Calculations on B3P [Pa-3] with the study of doping limits (r2SCAN, against HSE06's band edges) yield an EF − EV at the p-type doping limit of 0.22 eV and a depth of the n-type pinning level below the bottom of the conduction band of -0.70 eV.